DFT results

AgGaTe<sub>2</sub> in R3m, rhombohedral was studied in r2SCAN+rVV10, where its density of states within about 0.2 eV of the Fermi level equals 0.527 states/eV per atom and its mean Fermi velocity equals 6.506 10⁵ m/s. Within LAK, WMo<sub>3</sub> in P4/mmm, tetragonal (remark: doubtful) is found to have a mean Fermi velocity of 6.253 10⁵ m/s. Within PBE+U, EuRhAu<sub>2</sub>Si<sub>2</sub> in Cmmm, orthorhombic is found to have a volume of 18.8 Å³ per atom. Within DFT (PBEsol), SnSiC2 in Pmm2 is found to have a density of states within about 0.2 eV of the Fermi level of 0.333 states/eV per atom and a mean Fermi velocity of 6.314 10⁵ m/s. Within DFT (PBE), NiZnSb in F-43m (on the lattice of NiMnSb) is found to have a magnetic moment of 0.00 μB per atom. Within DFT-LDA, TaSn<sub>2</sub>S<sub>6</sub> in P-3m1, trigonal is found to have a density of states within about 0.2 eV of the Fermi level of 0.234 states/eV per atom. AlPN<sub>2</sub> in P-6m2, hexagonal was studied in DFT (r2SCAN), where its density of states within about 0.2 eV of the Fermi level equals 0.367 states/eV per atom and its mean Fermi velocity equals 5.143 10⁵ m/s. Within DFT (PBEsol), delafossite PdCoO<sub>2</sub> (uniaxially strained by -3% along [1-100]) (remark: doubtful) is found to have a density of states within about 0.2 eV of the Fermi level of 0.167 states/eV per atom.